{"compound": "Li3Zn", "space_group": "I4/mmm, no. 139", "method": "hybrid DFT (HSE06)", "remark": "without LO-TO splitting", "top optical phonon [cm-1]": 385}